According to r2SCAN+U and HSE06, AgZnNi₂F₈ (C2/m) has a highest polar longitudinal frequency of 566 cm-1.
According to r2SCAN, TeO2 (Ima2) has a highest polar longitudinal frequency of 816 cm-1.
According to r2SCAN, Sr2ScAsO6 (Fm-3m) has a highest polar longitudinal frequency of 771 cm-1.
At the r2SCAN and r2SCAN+rVV10 level, KNiPS₄ (P4₂/mnm) shows a highest polar longitudinal frequency of 618 cm-1.
According to r2SCAN, BaSn(BO3)2 (R-3) has a highest polar longitudinal frequency of 1383 cm-1.
At the r2SCAN level, LiGaCl₃ (Pnma) shows a highest polar longitudinal frequency of 367 cm-1.
According to r2SCAN, Na₂ZnS₂ (Ibam) has a highest polar longitudinal frequency of 333 cm-1.
At the PBEsol level, Gd2Sn2O7 (Fd-3m) shows a highest polar longitudinal frequency of 659 cm-1.